First-principles data

[GGA-PBEsol] cubic PtHgSn in F4̄3m, (110) facet, 6.8 Å thick: D(E) averaged from about 0.2 eV below to about 0.2 eV above EF = 0.597 states/eV per atom
[r²SCAN] triclinic Pt₄Ag in P1̄ (remark: doubtful): D(E) averaged from about 0.4 eV below to about 0.4 eV above EF = 1.095 states/eV per atom